{"formula": "cubic Cu3Ga intermetallic", "sg": "Pm-3m", "case": "(111) face", "xc": "DFT-r2SCAN", "surface energy [J m-2]": 1.24}
{"formula": "monoclinic Mn3Ni7 intermetallic", "sg": "C2/m", "case": "(510) face", "xc": "DFT-r2SCAN", "remark": "on (510), next to Mn and Ni", "r2SCAN dissociative adsorption energy of H2 (adjacent fragments) [eV]": -1.14}
{"formula": "tetragonal Ag2BeSnS4 (silver beryllium tin sulfide)", "sg": "I-4", "xc": "DFT-HSE06", "ΔEf [eV per atom]": -0.54}
{"formula": "orthorhombic CaZn10Al2 intermetallic", "sg": "Fmmm", "case": "(111) face", "xc": "DFT-r2SCAN", "non-dissociative CO2 adsorption energy with the r2SCAN functional [eV]": -0.66}
{"formula": "Ag3Zr2F14", "sg": "P-1", "xc": "DFT-r2SCAN", "crystallographic density Dx [g cm⁻³]": 4.53, "decomposition energy ΔEd (compound minus competing phases) [meV atom⁻¹]": 25, "energy of cohesion [eV per atom]": 4.43}
{"formula": "Ag16InGa15Se24S8", "sg": "P1", "xc": "DFT-HSE06", "ΔEf [eV per atom]": -0.59}
{"formula": "triclinic NiGa7Si8O28", "sg": "P1", "xc": "PBE0", "ΔEf [eV per atom]": -2.39}
{"formula": "cubic Cd4SeS3", "sg": "P-43m", "xc": "r2SCAN+rVV10", "crystallographic density Dx [g cm⁻³]": 5.02, "decomposition energy ΔEd (compound minus competing phases) [meV atom⁻¹]": 6, "energy of cohesion [eV per atom]": 2.91}
{"formula": "monoclinic CoAl31Bi16P16 (cobalt aluminum bismuth phosphide)", "sg": "C2", "xc": "r2SCAN+rVV10", "crystallographic density Dx [g cm⁻³]": 4.86, "decomposition energy ΔEd (compound minus competing phases) [meV atom⁻¹]": 119, "energy of cohesion [eV per atom]": 3.68}
{"formula": "Ca3Ta4O12F2", "sg": "R-3m", "xc": "DFT-r2SCAN", "ΔEf [eV per atom]": -3.41}
{"formula": "Li2Cr3TiO8", "sg": "C2/m", "xc": "DFT-HSE06", "calculated minimum direct energy gap [eV]": 1.80, "crystallographic density Dx [g cm⁻³]": 4.08, "decomposition energy ΔEd (compound minus competing phases) [meV atom⁻¹]": 23}
{"formula": "rhombohedral Mn3In2Cl8 (manganese indium chloride)", "sg": "R-3m", "xc": "r2SCAN+U+rVV10", "mean atomic volume [Å^3/atom]": 27.3}
{"formula": "rhombohedral NdAlO3 (neodymium aluminum oxide)", "sg": "R-3c", "xc": "DFT-r2SCAN", "ΔEf [eV per atom]": -3.58, "lab value": "formation enthalpy -1794.1 kJ/mol, or -3.7189 eV/atom (perovskite, 298 K)"}
{"formula": "orthorhombic BaGeMoO6", "sg": "Fddd", "case": "(010) face", "xc": "DFT-r2SCAN", "surface energy [J m-2]": 0.61}
{"formula": "AgMg2InTe4", "sg": "I-42m", "xc": "DFT-PBEsol", "crystallographic density Dx [g cm⁻³]": 4.89, "decomposition energy ΔEd (compound minus competing phases) [meV atom⁻¹]": 19}
{"formula": "cubic HfCu4Au intermetallic", "sg": "F-43m", "xc": "DFT-r2SCAN", "ΔEf [eV per atom]": -0.28}